Q: What does r2SCAN on HSE06 geometries give for a missing Zn atom next to Si on the Zn site in wurtzite ZnO (charge +1, spin 1/2, about C1 symmetry, nucleus: O with 4 Zn at 1.97 to 1.98 Å, 3.01 Å from the atom with the most spin) (remark: in a test radical the isotropic part was over 25% off the all-electron value)?
A: The isotropic ¹⁷O hyperfine constant A_iso is -3.85 MHz and the oxygen-17 anisotropic hyperfine constant b, defined by A∥ = a + 2b is -6.60 MHz.

Task: estimate the r2SCAN on HSE06 geometries result for O on N's site next to P on Si's site in β-Si3N4 (space group P63/m) (charge -1, spin 1/2, on the N site with 3 Si at a mean 1.73 Å, about C1 symmetry, nucleus: O with 2 Si at 1.63 Å, part of the defect, 3.57 Å from the atom with the most spin) (remark: this charge is never the stable one; in a test radical the isotropic part was over 25% off the all-electron value).
Answer: isotropic ¹⁷O hyperfine constant A_iso -0.72 MHz and oxygen-17 anisotropic hyperfine constant b, defined by A∥ = a + 2b -0.20 MHz

Task: estimate the HSE06 result for Au on Si's site in alpha-quartz SiO2 (space group P3221) (charge -2, spin 1/2, about C1 symmetry, nucleus: O with 1 Si at 1.57 Å and 1 Au at 1.97 Å, 1.97 Å from the atom with the most spin, the lower in isotropic coupling's size of 2 such).
Answer: isotropic ¹⁷O hyperfine constant A_iso -12.0 MHz, oxygen-17 anisotropic hyperfine constant b, defined by A∥ = a + 2b -9.86 MHz, ¹⁷O quadrupolar coupling constant CQ -4.81 MHz, asymmetry parameter η 0.77, atomic spin population (Voronoi partitioning) 0.061 electrons and l = 0 projected spin population in the atom's PAW sphere 0.002 electrons

Q: What does r2SCAN on HSE06 geometries give for Ti on Zr's site in monoclinic ZrO2 (space group P21/c) (charge -2, spin 1, about C1 symmetry, nucleus: O with 2 Zr at 1.98 to 2.08 Å and 1 Ti at 2.15 Å, 2.15 Å from the atom with the most spin) (remark: in a test radical the isotropic part was over 25% off the all-electron value)?
A: The isotropic ¹⁷O hyperfine constant A_iso is 0.54 MHz and the oxygen-17 anisotropic hyperfine constant b, defined by A∥ = a + 2b is -0.47 MHz.